Calculated properties

Formula & Symmetry & System & Method & Remark & Result \\
\hline
Ti$_3$Pt$_5$ & Ibam, No. 72 & r2SCAN cell and atomic positions, with b > c > a & LAK + Boltzmann transport with a constant mean free path & the same calculation in r2SCAN missed its lab check & single-band carrier concentration at 295 K from the absolute value of the mean R$_H$ 4.11 ×10²² cm⁻³; Hall mobility per nm of mean free path at 295 K 0.729 cm² V⁻¹ s⁻¹ \\
reaction Cu(acac)2* → Cu(acac)* + acac* on Al-terminated θ-CuAl2(001) precovered with 5.5 C2H5 per nm² & - & 1.83 nm² cell, acac: acetylacetonate & optB88-vdW//rev-vdW-DF2 & the same calculation in rev-vdW-DF2 missed its lab check on clean surfaces' barriers; the surface itself rearranges; the layer rearranges into a higher form than its reference, and a lower one may exist; getting through the layer probably has a higher barrier; the top lies below the separated reactants or products & E$_a$,app (from the gas-phase reactant) -1.18 eV \\
free-standing cubic (P$\bar{4}$3m) ZrO$_2$(111) slab with 5 cation layers & - & at +1.5% biaxial strain, bare, held to its symmetry & r2SCAN+rVV10 & the same calculation in HSE06 missed its lab check; keeps its phase only while its symmetry is held; the k-mesh can miss a band edge & ionization energy (IE) from the bulk VBM to the higher of the two faces' vacuum levels 7.51 eV; ionisation potential from the bulk valence band maximum at the lower-vacuum-level face 7.43 eV \\
surface reaction CH$_2$C(C)CH$_2$_ads → CH$_2$CC_ads + CH$_2$_ads on Al$_3$Ta(110), Al termination & - & - & r2SCAN+rVV10//rev-vdW-DF2 & not checked against measurements & surface reaction energy ΔE, each adsorbate in its own cell 0.55 eV \\
an O vacancy with added N near the interface of amorphous SiO2 on amorphous InGaZnO4 & - & 0.8 Å into the amorphous InGaZnO4 from interface 1 & DFT-HSE06 & one site in one model; a lower structure may be missing; the passivant doesn't stay bonded at the defect; includes a wider rearrangement of the stack; an unsure charge correction; its depth differs with its charge; not checked against measurements & dissociation energy for release of a free N atom, E$_F$ = E$_{VBM}$ of a-InGaZnO$_4$ 7.03 eV; binding energy with respect to atomic N (positive = exothermic binding) at E$_F$ = E$_V$ + E$_g$/2 of amorphous InGaZnO$_4$ 4.41 eV \\
H-passivated Si$_{0.5}$Ge$_{0.5}$(100)-2×1 surface with one H atom per dimer atom & - & band of the bend of GeH bonded to three Si (mixed with the bend of GeH bonded to Ge and two Si; 2 modes per cell) at the reacting site before the step Si-H* + MoO2Cl2 → Si-MoO2Cl* + HCl, lateral cell size 1.2 nm² & DFT-PBEsol & not checked against measurements; one random arrangement of the alloy; rough, from few k-points & IR intensity per cell summed over both in-plane directions 550 km/mol \\
thermal atomic layer deposition of iridium on the Ir(111) surface from IrCp(C2H4)2 followed by O$_2$ and then CH$_3$OH & - & doses: 10 Pa for 2 s then 100 Pa for 10 s then 100 Pa for 10 s, with 5 s purges & a mean-field microkinetic model on optB88-vdW//rev-vdW-DF2 (worse than guessing on published processes) & this model missed its lab check; the model has no sink for the precursor's carbon, so any that stays limits growth & lower limit of the ALD temperature window (scanned from 50 to 400 °C) 175 °C \\
gold & Fm$\bar{3}$m, No. 225 & yttrium replacing gold at the intrinsic stacking fault on the (111) plane & PBEsol on rescaled r2SCAN geometries (VASP) & not checked against measurements & E$_{seg}$ at the site nearest the fault plane, negative for binding -0.031 eV \\
gas-phase dissociative electron attachment e⁻ + AlMe2(CF3) → AlMe(CF3)⁻ + CH3 & - & - & B2GP-PLYP-D3(BJ)//ωB97X-D3(BJ) & not checked against measurements & thermodynamic threshold (T = 0 K) 1.85 eV \\
LaPd$_5$ & P6/mmm, No. 191 & r²SCAN geometry & LAK & - & ballistic-limit conductance per cross-sectional area, current crossing the (0001) plane 0.694 ×10¹⁵ S/m²; ballistic-limit conductance per cross-sectional area, current crossing the (10$\bar{1}$0) plane 0.509 ×10¹⁵ S/m²; ballistic-limit conductance per cross-sectional area, current crossing the (11$\bar{2}$0) plane 0.519 ×10¹⁵ S/m²; ballistic-limit conductance per cross-sectional area, current crossing the (10$\bar{1}$1) plane 0.682 ×10¹⁵ S/m² \\
unsupported 2-cation-layer (001) slab cleaved from ferroelectric o-Hf$_{0.5}$Zr$_{0.5}$O$_2$ (Pca21) & - & P ∥ c, alternating Hf/Zr planes, 1 × (OH⁻ on the P+ face, H⁺ on the P− face) adsorbed per 26 Å² & HSE06 on r2SCAN+rVV10 geometries & not checked against measurements; it may have no barrier to the lower form; sensitive to the arrangement of H; only metastable & vacuum-level shift on going from the negatively to the positively polarised face 0.37 eV \\
solid Cu4(C3H5O2)3(O2CCF3) (C3H5O2 has SMILES CCC(=O)[O-]) & - & molecular crystal, space group P-1, 2 formula units per primitive cell, an ordered model of a disordered crystal & rev-vdW-DF2 & - & volumetric mass density 2.342 g/cc \\
gas-phase DEA reaction SnHI + e⁻ → SnI + H⁻ & - & - & B2GP-PLYP-D3(BJ)//ωB97X-D3(BJ) & not checked against measurements & thermodynamic threshold (T = 0 K) 1.87 eV \\
bare Ru(0001) & - & reaction Ru(C6H6)(chd) → Ru(chd)* + C6H6* (Ru(C6H6)(chd) = (benzene)(1,3-cyclohexadiene)ruthenium) at a full inhibitor layer of acetylacetone (enol) (bound by Hacac → C5H7O2* + ½ H2; 2.5 per nm²), 1.57 nm² cell & optB88-vdW//r2SCAN+rVV10 & not checked against measurements; from a constrained structure, not a true saddle; the inhibitors move aside, over an unknown barrier; the true top may be higher & TS energy relative to separated reactants 1.47 eV; reaction barrier from the adsorbed state 2.49 eV; shift of the transition-state energy by the inhibitor, inhibited less uninhibited surface, each at its best site 3.86 eV \\
amorphous Al2O3 with 7.2 OH per nm² & - & reaction MoCl5 → MoCl4* + Cl* at a full inhibitor layer of methanesulfonic acid (bound by MeSO3H + OH* → CH3SO3* + H2O; 3.6 per nm²), 1.11 nm² cell & rev-vdW-DF2//r2SCAN+rVV10 & not checked against measurements; one patch of a glass that a learned potential made; the slab has a lower form & TS energy relative to separated reactants 1.81 eV; reaction barrier from the adsorbed state 2.67 eV; shift of the transition-state energy by the inhibitor, inhibited less uninhibited surface, each at its best site 3.22 eV \\
polar orthorhombic (Pca21) ZrO2 with Sr on 3.12% of the cation sites and compensating vacancies on 1.56% of the O sites & - & stress-free, one quasi-random Zr31SrO63 cell, uniform polarization reversal through the tetragonal structure & r2SCAN+rVV10 & not checked against measurements & switching barrier E$_b$ 37.8 meV per formula unit; energy difference between the reversed and initial states at fixed dopant positions 25.5 meV per formula unit; P$_s$ along c (ΔP/2) 48.0 μC/cm2 \\
gaseous MoI2 & - & name: molybdenum diiodide & ωB97M-V//ωB97X-D3(BJ) & not checked against measurements & VIE 8.36 eV; AIE 8.31 eV; adiabatic EA 2.91 eV \\
polar orthorhombic (Pca21) HfO2 with Si on 6.25% of the cation sites & - & stress-free, one quasi-random Hf30Si2O64 cell, uniform polarization reversal with the polar and spacer layers swapping roles & DFT (LDA) & the same calculation in r2SCAN+rVV10 missed its lab check; real films switch at far lower fields & intrinsic coercive field from max. dE/dP along the path, forward switching 13.9 MV/cm; backward-switching intrinsic E$_c$, from the steepest gradient of the energy–polarization path 13.8 MV/cm \\
gaseous FeI2(CO)3 & - & name: tricarbonyldiiodoiron & ωB97M-V//ωB97X-D3(BJ) & a ground state's spin is unsure; spin-contaminated; lacks the spin-orbit correction & positive-ion energy change on relaxing from the neutral's geometry (ion undergoes rearrangement) 0.03 eV \\
polar Pca2₁ phase of Hf$_{0.5}$Zr$_{0.5}$O$_2$ with 6.25 cat.% Sc and compensating vacancies on 1.56% of O sites & - & (111) film, in-plane biaxial strain -3%, a single quasi-random Hf$_{15}$Zr$_{15}$Sc$_2$O$_{63}$ configuration & r2SCAN+rVV10 & - & average Bader charge of Sc 2.11 e; average Bader charge of Hf 2.72 e; average Bader charge of Zr 2.68 e; average Bader charge of O -1.35 e \\
TiF$_4$(a) + H(a) → TiF$_3$(a) + HF(a) on C54 TiSi$_2$(111) (Si-terminated) & - & - & RPBE//rev-vdW-DF2 & the saddle is only one stage's, and another may be higher; DFT didn't follow the whole path & E$_a$ relative to separately adsorbed reactants 1.74 eV \\
the reaction CH3OH* → CH3O* + H* on Rh(111) & - & - & harmonic transition-state theory on RPBE//rev-vdW-DF2 & - & log10 k$_f$(200 °C) in s⁻¹ 4.8; log10 k$_f$(300 °C) in s⁻¹ 6.1; log10 k$_f$(400 °C) in s⁻¹ 7.1; log10 of the reverse rate coefficient in s⁻¹ per surface site at 300 °C, for unit coverages of the reacting species 6.2; log10 of the fraction of gas-phase collisions with the surface that lead to reaction at 300 °C -10.1 \\
monoclinic HfO2 & P21/c & Tc on Hf's site, net spin 1 μB at charge -2 and 0 μB at charge -3 & DD-r2SCAN & one charge is never the lowest (negative U); a lower electronic state was found; such values missed their lab check & vertical optical ionization energy, electron to the conduction band, initial charge state -3 2.16 eV \\
gas-phase dissociative electron attachment e⁻ + SiH3(NEtMe) → SiH3⁻ + NEtMe & - & - & PBE0-D3(BJ)//ωB97X-D3(BJ) & not checked against measurements & thermodynamic threshold (T = 0 K) 2.25 eV \\